Simulation summary

Within DD-RSH-CAM, Mg-site Bi in MgZn$_7$Se$_8$ [F$\bar{4}$3m, no. 216] (ordered phase of the alloy) (remark: spin-orbit coupling matters here, and is left out) is found to have a (+/0) charge transition level above the VBM of 2.50 eV and a (+/0) charge transition level below the CBM of 0.71 eV.